Relaxed structures from a DFT study of interstitial Li at the Ga core of the 30° Shockley partial in GaP (F-43m)

They can include metastable forms and reference structures, such as a clean host or a free molecule. Learned potentials proposed many of the starting structures, and made any amorphous part.

The defect in the dipole's cell (Ga288LiP288, charge +2, net moment 1 μB), relaxed in r2SCAN:
577
Lattice="20.6184 -18.908 0.9328 19.5518 18.908 -0.8187 0 0 15.4207" pbc="T T T"
P 12.014 9.041 -0.342
Ga 27.617 9.833 -0.276
P 16.531 5.897 -0.173
Ga 25.429 6.682 -0.192
P 18.737 9.034 -0.157
P 25.408 9.035 -0.199
Ga 14.259 9.817 -0.225
Ga 20.963 9.816 -0.15
P 14.285 12.187 -0.204
P 21.066 2.743 -0.06
Ga 16.595 3.54 -0.107
Ga 23.275 3.536 -0.084
P 23.218 5.891 -0.14
Ga 18.761 6.675 -0.141
P 20.967 12.176 -0.12
Ga 16.529 12.963 -0.13
Ga 23.188 12.96 -0.146
P 23.211 15.319 -0.075
P 16.593 15.328 -0.049
Ga 18.837 16.131 -0.023
P 12.471 -0.442 0.142
Ga 14.626 0.397 0.056
Ga 21.18 0.387 0.055
Ga 25.832 -2.76 0.244
Ga 12.494 -2.807 0.278
P 28.167 -6.677 0.395
Ga 10.315 -6.056 0.45
P 30.421 -3.461 0.403
Ga 30.405 -5.859 0.487
P 10.346 -3.743 0.456
P 8.069 -6.737 0.57
Ga 5.863 -2.79 0.686
Ga 32.69 -2.746 0.805
P 5.906 -0.413 0.821
Ga 3.759 0.424 0.925
P 39.643 -0.408 1.056
Ga 37.45 0.405 1.114
P 32.869 -0.367 1.169
P 4.059 2.772 1.153
Ga 6.331 3.54 1.219
P 6.385 5.902 1.32
Ga 33.194 3.632 1.426
P 33.206 5.968 1.469
Ga 8.639 6.655 1.503
P 9.213 -0.602 1.615
P 10.985 2.695 1.626
P 30.973 2.883 1.612
Ga 28.749 6.74 1.617
P 28.744 9.079 1.632
Ga 10.893 9.846 1.562
Ga 13.213 3.528 1.735
P 13.161 5.89 1.661
P 26.553 5.912 1.729
Ga 15.398 6.675 1.74
P 15.384 9.039 1.716
Ga 24.295 9.816 1.738
P 17.722 2.747 1.844
P 24.396 2.748 1.848
Ga 26.588 3.558 1.787
P 19.881 5.89 1.795
Ga 22.101 6.675 1.787
P 22.076 9.032 1.774
Ga 17.62 9.818 1.769
P 17.636 12.181 1.8
P 24.293 12.171 1.764
Ga 19.868 12.967 1.818
Ga 19.942 3.533 1.855
P 19.918 15.329 1.897
Ga 22.146 16.13 1.88
P 15.651 -0.399 2.036
P 22.325 -0.405 1.984
P 28.92 -0.398 1.97
Ga 11.305 0.372 1.996
Ga 17.86 0.393 1.996
Ga 24.529 0.393 1.958
P 18.018 -16.137 2.112
Ga 20.247 -15.338 2.083
P 20.235 -3.543 2.112
Ga 15.778 -2.757 2.135
Ga 22.457 -2.762 2.118
P 20.3 -12.979 2.161
Ga 15.877 -12.17 2.215
Ga 22.534 -12.195 2.174
P 15.871 -9.819 2.242
P 22.552 -9.833 2.203
Ga 24.789 -9.056 2.249
Ga 18.094 -9.038 2.201
P 18.069 -6.682 2.188
P 24.78 -6.69 2.226
Ga 20.293 -5.901 2.175
P 13.573 -3.56 2.222
P 26.978 -3.539 2.214
Ga 30.979 0.625 2.239
Ga 13.614 -5.917 2.262
Ga 27.016 -5.909 2.298
Ga 9.19 -2.889 2.307
Ga 29.216 -2.749 2.273
P 29.278 -9.87 2.396
Ga 11.419 -9.067 2.369
P 11.405 -6.721 2.397
P 31.532 -6.676 2.448
Ga 6.955 -5.959 2.51
Ga 33.783 -5.926 2.645
P 6.974 -3.608 2.561
Ga 7.213 0.39 2.629
P 33.836 -3.552 2.721
Ga 36.104 -2.785 2.815
P 2.732 -0.409 2.858
Ga 0.538 0.405 2.912
P 36.315 -0.417 3.009
Ga 34.148 0.419 3.087
P 7.499 2.708 3.134
P 34.259 2.783 3.314
Ga 32.101 6.733 3.42
Ga 9.78 3.441 3.48
Ga 29.844 3.7 3.547
P 9.774 5.831 3.462
P 29.863 6.016 3.537
P 12.014 9.038 3.516
Ga 12.012 6.657 3.564
Ga 14.256 9.822 3.631
Ga 27.628 9.841 3.577
P 14.35 2.741 3.705
P 27.702 2.768 3.71
P 16.526 5.889 3.684
P 23.224 5.894 3.713
Ga 18.757 6.672 3.716
Ga 25.435 6.692 3.663
P 18.739 9.033 3.699
P 25.414 9.045 3.655
Ga 20.966 9.819 3.705
P 14.277 12.194 3.654
P 20.979 12.181 3.735
Ga 16.521 12.966 3.727
Ga 23.203 12.97 3.709
P 21.07 2.745 3.792
Ga 16.586 3.529 3.753
Ga 23.276 3.538 3.77
P 16.574 15.332 3.811
P 23.256 15.334 3.777
Ga 18.816 16.129 3.834
P 19.003 -0.402 3.916
P 25.6 -0.411 3.925
Ga 14.475 0.391 3.935
Ga 21.205 0.389 3.9
Ga 27.771 0.402 3.872
P 21.335 -16.137 4.006
Ga 23.577 -15.34 4.02
Ga 19.114 -2.759 4.031
P 12.232 -0.418 4.04
Ga 16.929 -15.33 4.056
P 16.967 -12.973 4.128
P 23.642 -12.981 4.105
Ga 19.194 -12.187 4.097
P 19.202 -9.828 4.126
Ga 21.431 -9.047 4.127
P 21.412 -6.687 4.111
Ga 16.955 -5.904 4.117
Ga 23.643 -5.912 4.139
P 23.588 -3.551 4.069
P 16.902 -3.547 4.059
Ga 12.441 -2.77 4.138
Ga 25.814 -2.767 4.107
Ga 25.885 -12.204 4.171
P 25.915 -9.837 4.19
Ga 14.762 -9.045 4.182
P 14.739 -6.694 4.174
P 12.547 -9.839 4.264
Ga 28.158 -9.059 4.298
P 28.168 -6.678 4.251
Ga 10.26 -5.898 4.314
Ga 30.409 -5.867 4.344
P 10.222 -3.509 4.326
P 30.433 -3.47 4.262
P 8.061 -6.717 4.425
Ga 5.936 -2.79 4.536
Ga 32.714 -2.768 4.649
P 6.185 -0.424 4.632
Ga 3.94 0.396 4.748
P 39.57 -0.408 4.92
P 33.017 -0.411 5.002
Ga 37.377 0.407 4.982
Ga 30.965 0.637 5.017
P 4.09 2.758 4.998
Ga 6.349 3.529 5.059
P 6.395 5.895 5.164
Ga 33.201 3.633 5.268
P 33.208 5.97 5.328
P 30.982 2.909 5.429
Ga 8.644 6.655 5.351
Ga 10.894 9.848 5.418
P 10.943 2.671 5.506
P 13.149 5.874 5.521
Ga 28.745 6.745 5.489
P 28.742 9.083 5.491
Ga 13.193 3.504 5.601
Ga 26.581 3.562 5.632
P 19.883 5.889 5.65
P 26.549 5.915 5.584
Ga 15.391 6.667 5.595
Ga 22.103 6.673 5.641
P 15.381 9.033 5.569
P 22.076 9.029 5.629
Ga 17.618 9.815 5.622
Ga 24.294 9.811 5.594
P 17.637 12.179 5.65
P 24.288 12.165 5.625
P 17.727 2.747 5.697
P 24.388 2.748 5.705
Ga 19.947 3.532 5.709
Ga 19.869 12.968 5.668
P 19.922 15.331 5.74
Ga 22.151 16.135 5.72
P 15.673 -0.405 5.834
P 29.009 -0.371 5.778
Ga 17.876 0.392 5.819
Ga 24.488 0.392 5.834
Ga 20.233 -15.337 5.941
P 22.296 -0.408 5.854
P 18 -16.137 5.971
P 20.294 -12.978 6.017
Ga 22.527 -12.19 6.031
P 18.066 -6.683 6.048
Ga 20.29 -5.903 6.034
P 13.577 -3.565 6.044
P 20.23 -3.545 5.973
Ga 15.781 -2.761 5.975
Ga 22.45 -2.764 5.978
Ga 11.177 0.364 6.045
Ga 15.877 -12.168 6.072
P 15.87 -9.818 6.102
P 22.55 -9.829 6.059
Ga 24.788 -9.052 6.107
Ga 18.093 -9.039 6.06
P 24.783 -6.686 6.081
Ga 13.618 -5.921 6.102
P 26.988 -3.529 6.067
Ga 29.227 -2.725 6.117
P 29.28 -9.871 6.249
Ga 11.418 -9.071 6.191
P 11.408 -6.727 6.189
Ga 27.02 -5.901 6.153
P 31.53 -6.676 6.308
Ga 6.95 -5.971 6.378
Ga 9.158 -2.887 6.376
Ga 33.779 -5.917 6.509
P 6.95 -3.625 6.455
P 33.823 -3.543 6.597
P 2.758 -0.401 6.645
Ga 36.088 -2.772 6.679
Ga 0.556 0.406 6.715
Ga 7.083 0.408 6.683
P 36.248 -0.402 6.895
Ga 34.053 0.443 7.016
P 7.462 2.736 7.011
P 9.156 -0.596 7.062
P 34.236 2.797 7.181
Ga 9.757 3.461 7.349
P 9.766 5.844 7.32
Ga 32.09 6.743 7.277
Ga 29.86 3.627 7.398
P 29.871 5.97 7.385
Ga 12.009 6.661 7.42
P 12.015 9.041 7.371
Ga 27.619 9.83 7.435
P 16.532 5.896 7.538
Ga 25.431 6.682 7.522
P 25.409 9.034 7.512
Ga 14.258 9.821 7.485
P 14.283 12.192 7.506
P 14.373 2.741 7.559
P 27.695 2.78 7.554
Ga 16.596 3.54 7.604
Ga 23.276 3.535 7.63
P 23.219 5.89 7.571
Ga 18.762 6.675 7.57
P 18.738 9.034 7.553
Ga 20.964 9.816 7.56
P 20.967 12.176 7.59
Ga 16.527 12.968 7.578
Ga 23.188 12.96 7.565
P 23.21 15.319 7.634
P 25.642 -0.4 7.75
Ga 27.83 0.433 7.67
P 21.067 2.742 7.652
P 16.589 15.332 7.656
Ga 18.833 16.133 7.684
P 18.967 -0.399 7.781
Ga 14.628 0.396 7.767
Ga 21.179 0.386 7.768
P 21.341 -16.138 7.85
Ga 16.913 -15.332 7.917
Ga 23.583 -15.343 7.863
P 16.886 -3.542 7.917
P 23.592 -3.547 7.922
Ga 19.102 -2.756 7.888
P 12.473 -0.442 7.853
P 16.964 -12.974 7.985
P 23.645 -12.983 7.951
Ga 19.191 -12.188 7.954
Ga 25.89 -12.214 8.019
P 19.203 -9.829 7.982
P 25.916 -9.843 8.043
Ga 14.751 -9.04 8.038
Ga 21.432 -9.047 7.984
P 14.725 -6.686 8.032
P 21.415 -6.687 7.967
Ga 16.944 -5.9 7.974
Ga 23.645 -5.909 7.993
Ga 12.494 -2.807 7.989
Ga 25.818 -2.757 7.956
P 12.528 -9.816 8.12
P 28.166 -6.679 8.106
P 30.424 -3.463 8.116
Ga 28.158 -9.061 8.152
Ga 10.316 -6.057 8.16
Ga 30.405 -5.857 8.2
P 10.347 -3.744 8.166
P 8.07 -6.739 8.28
Ga 5.863 -2.791 8.396
Ga 32.693 -2.721 8.523
P 5.905 -0.414 8.531
Ga 3.757 0.424 8.633
P 39.628 -0.405 8.756
Ga 37.427 0.404 8.81
P 32.877 -0.364 8.905
P 4.059 2.771 8.863
Ga 6.331 3.54 8.929
P 6.385 5.902 9.03
Ga 33.171 3.624 9.141
P 33.204 5.965 9.181
Ga 8.64 6.656 9.213
P 9.213 -0.603 9.326
P 10.986 2.695 9.337
P 30.955 2.905 9.31
Ga 28.753 6.738 9.329
P 28.745 9.078 9.344
Ga 10.893 9.85 9.273
Ga 13.213 3.528 9.446
P 13.161 5.89 9.372
P 26.556 5.909 9.441
Ga 15.399 6.676 9.45
P 15.384 9.04 9.425
Ga 24.296 9.816 9.449
Ga 26.597 3.553 9.498
P 19.882 5.89 9.506
Ga 22.103 6.674 9.499
P 22.077 9.032 9.485
Ga 17.62 9.819 9.478
P 17.635 12.182 9.507
P 24.293 12.171 9.475
Ga 19.867 12.969 9.527
P 28.878 -0.4 9.613
P 17.723 2.747 9.556
P 24.401 2.747 9.562
Ga 19.944 3.532 9.567
P 19.916 15.331 9.604
Ga 22.145 16.13 9.589
P 15.653 -0.399 9.748
P 22.325 -0.405 9.7
Ga 11.305 0.372 9.706
Ga 17.863 0.393 9.71
Ga 24.53 0.391 9.674
P 18.009 -16.139 9.82
Ga 20.239 -15.34 9.792
P 20.234 -3.543 9.824
Ga 15.779 -2.757 9.846
Ga 22.456 -2.762 9.83
Ga 30.934 0.631 9.809
P 20.298 -12.981 9.87
Ga 15.871 -12.17 9.926
Ga 22.531 -12.197 9.884
P 22.55 -9.835 9.914
Ga 18.093 -9.039 9.912
P 18.068 -6.682 9.898
P 24.777 -6.693 9.936
Ga 20.292 -5.901 9.886
P 13.574 -3.559 9.933
P 26.97 -3.542 9.921
P 15.87 -9.819 9.952
Ga 24.786 -9.057 9.959
Ga 13.614 -5.917 9.973
Ga 27.012 -5.908 10.007
Ga 9.19 -2.89 10.018
Ga 29.198 -2.729 9.964
P 29.279 -9.869 10.106
Ga 11.419 -9.067 10.08
P 11.405 -6.721 10.108
P 31.533 -6.673 10.16
Ga 6.956 -5.96 10.221
P 6.974 -3.61 10.271
Ga 7.212 0.389 10.339
Ga 33.784 -5.919 10.357
P 33.839 -3.549 10.434
Ga 36.106 -2.781 10.525
P 2.728 -0.408 10.564
Ga 0.532 0.406 10.614
P 36.334 -0.418 10.724
Ga 34.154 0.379 10.809
P 7.499 2.708 10.844
P 34.251 2.763 11.021
Ga 32.102 6.734 11.129
Ga 9.78 3.441 11.19
P 9.774 5.832 11.172
P 12.014 9.039 11.226
Ga 29.869 3.7 11.252
P 29.865 6.019 11.254
Ga 12.012 6.658 11.274
Ga 14.256 9.821 11.342
Ga 27.629 9.838 11.289
P 14.35 2.741 11.416
P 27.722 2.767 11.42
P 16.526 5.89 11.394
P 23.227 5.893 11.425
Ga 18.757 6.673 11.426
Ga 25.438 6.69 11.372
P 18.738 9.034 11.408
P 25.415 9.044 11.366
Ga 20.966 9.82 11.415
P 14.278 12.193 11.363
P 20.978 12.182 11.444
Ga 16.522 12.964 11.437
Ga 23.203 12.971 11.418
P 21.074 2.745 11.505
Ga 16.586 3.53 11.463
Ga 23.282 3.537 11.481
P 16.577 15.329 11.519
P 23.255 15.335 11.487
Ga 18.818 16.128 11.545
P 19.009 -0.401 11.631
P 25.625 -0.406 11.638
Ga 14.475 0.391 11.645
Ga 21.214 0.389 11.617
Ga 27.81 0.396 11.563
P 21.333 -16.137 11.713
Ga 23.575 -15.34 11.729
Ga 19.116 -2.757 11.742
Ga 16.913 -15.336 11.764
P 16.966 -12.976 11.837
P 23.642 -12.98 11.814
Ga 19.192 -12.188 11.806
P 19.202 -9.829 11.837
Ga 21.431 -9.047 11.838
P 21.413 -6.687 11.822
Ga 16.956 -5.902 11.828
Ga 23.644 -5.91 11.849
P 16.903 -3.546 11.77
P 23.59 -3.549 11.78
Ga 12.441 -2.77 11.848
Ga 25.817 -2.761 11.816
P 12.232 -0.418 11.751
Ga 25.886 -12.203 11.881
P 25.916 -9.835 11.9
Ga 14.763 -9.043 11.892
P 14.74 -6.692 11.885
P 12.549 -9.837 11.975
Ga 28.16 -9.054 12.007
P 28.171 -6.672 11.959
Ga 10.26 -5.898 12.024
Ga 30.41 -5.847 12.05
P 10.222 -3.509 12.036
P 30.438 -3.448 11.96
P 8.061 -6.718 12.136
Ga 5.935 -2.79 12.245
P 6.183 -0.423 12.341
Ga 31.015 0.628 12.269
Ga 32.728 -2.747 12.365
Ga 3.937 0.397 12.456
P 39.584 -0.409 12.632
Ga 37.395 0.407 12.686
P 4.089 2.759 12.707
P 33.052 -0.406 12.762
Ga 6.348 3.529 12.769
P 6.395 5.896 12.874
Ga 33.204 3.629 12.97
P 33.214 5.967 13.036
P 31.003 2.862 13.137
Ga 8.644 6.656 13.061
Ga 10.893 9.852 13.126
P 10.943 2.671 13.216
P 13.149 5.873 13.231
Ga 28.748 6.744 13.197
P 28.744 9.083 13.206
Ga 13.192 3.504 13.311
Ga 26.591 3.559 13.33
P 26.553 5.913 13.296
Ga 15.391 6.666 13.305
P 15.381 9.032 13.279
P 22.075 9.03 13.339
Ga 17.618 9.814 13.332
Ga 24.294 9.812 13.303
P 24.287 12.166 13.335
P 17.727 2.748 13.407
P 24.397 2.748 13.418
Ga 19.946 3.533 13.419
P 19.883 5.89 13.359
Ga 22.103 6.674 13.35
P 17.638 12.178 13.36
Ga 19.87 12.967 13.379
Ga 22.152 16.136 13.43
P 15.673 -0.404 13.544
P 29.112 -0.332 13.485
Ga 17.876 0.393 13.529
Ga 24.517 0.393 13.547
P 19.923 15.33 13.451
Ga 20.233 -15.336 13.65
P 22.316 -0.405 13.571
P 18.002 -16.136 13.677
P 20.296 -12.977 13.726
Ga 22.529 -12.188 13.74
Ga 20.292 -5.901 13.744
P 20.234 -3.543 13.685
Ga 15.781 -2.761 13.685
Ga 22.456 -2.762 13.688
Ga 15.88 -12.168 13.779
P 15.873 -9.817 13.812
P 22.553 -9.827 13.769
Ga 18.095 -9.037 13.77
Ga 24.791 -9.048 13.816
P 18.069 -6.681 13.759
P 24.788 -6.681 13.791
Ga 13.618 -5.921 13.812
P 13.577 -3.565 13.755
P 27 -3.519 13.772
Ga 29.236 -2.694 13.815
Ga 11.176 0.363 13.755
Ga 11.42 -9.07 13.901
P 11.408 -6.726 13.899
Ga 27.027 -5.893 13.86
P 29.281 -9.869 13.958
P 31.53 -6.67 14.014
Ga 6.949 -5.97 14.088
Ga 9.157 -2.887 14.086
Ga 33.781 -5.922 14.219
P 6.949 -3.624 14.165
P 33.83 -3.55 14.306
Ga 36.096 -2.785 14.391
P 2.762 -0.401 14.358
Ga 0.561 0.407 14.428
Ga 7.081 0.408 14.393
P 36.304 -0.417 14.619
Ga 34.141 0.438 14.699
P 7.461 2.736 14.721
P 9.155 -0.596 14.772
Li 31.148 0.852 14.901
P 34.252 2.798 14.887
P 9.765 5.844 15.029
Ga 32.103 6.746 14.98
Ga 9.756 3.461 15.059
Ga 29.861 3.637 15.085
P 29.883 5.972 15.101
Ga 12.009 6.661 15.129
P 14.372 2.741 15.268
P 27.702 2.785 15.27
Ga 27.878 0.439 15.375
P 18.968 -0.399 15.49
P 25.684 -0.4 15.474
P 21.342 -16.137 15.56
Ga 16.93 -15.328 15.627
Ga 23.585 -15.343 15.573
P 16.886 -3.541 15.627
P 23.601 -3.543 15.633
Ga 19.103 -2.755 15.598
P 16.969 -12.971 15.695
P 23.645 -12.982 15.661
Ga 19.196 -12.186 15.664
Ga 25.891 -12.213 15.729
P 19.206 -9.827 15.692
Ga 14.754 -9.039 15.747
Ga 21.435 -9.044 15.694
P 14.726 -6.685 15.742
P 21.42 -6.684 15.677
Ga 16.945 -5.899 15.684
Ga 23.651 -5.905 15.703
P 12.53 -9.814 15.83
P 25.917 -9.842 15.753
Ga 28.159 -9.06 15.861
